Calculated properties

Task: estimate the DFT (PBEsol) result for BiNi3 (I4/mmm).
Answer: cell volume per atom 13.4 Å³/atom